Calculated properties

r²SCAN+rVV10 gives ZrO2 in the tetragonal P42/nmc phase with 12.5% gadolinium and 12.5% niobium substitution on the cation sublattice (zero external stress, random alloy modelled by one Zr24Gd4Nb4O64 SQS) (remark: not checked against measurements) a shortest cell edge in the pseudocubic setting of 5.122 angstrom, a middle pseudocubic lattice parameter of 5.137 angstrom and a maximum pseudocubic lattice parameter of 5.210 angstrom. DFT-PBEsol predicts that tetragonal HfO2 in P42/nmc with La at 6.25% and Al at 6.25% of the cation sites and O vacancies at 3.12% of the O sites for charge neutrality (zero external stress, random alloy modelled by one Hf28La2Al2O62 SQS) (remark: not checked against measurements; the tetragonal cell is distorted, and is tetragonal only on average) has a shortest cell edge in the pseudocubic setting of 5.076 angstrom, a middle pseudocubic lattice parameter of 5.086 angstrom and a maximum pseudocubic lattice parameter of 5.139 angstrom.